Al$_{2}$Ru (Pnma) / TASK / electronic DOS in a window of about ±0.4 eV centered on the Fermi energy 0.335 states/eV per atom
B4SbAsP2 (Pm), 1 + 1 superlattice / HSE06 / average distance between As and its 4 nearest neighbours 2.096 Å / average distance between Sb and its 4 nearest neighbours 2.196 Å
AgCuRu$_{2}$Mg$_{4}$ (P4/mmm), 3/3 SL / HSE12s / calculated energy band gap 0.0 eV
SnZrS$_{2}$TeSe (Cc), 1/1 SL / rVV10 (remark: doubtful: it includes the strain energy of another functional's geometry) / formation energy from the elements -0.8 eV per atom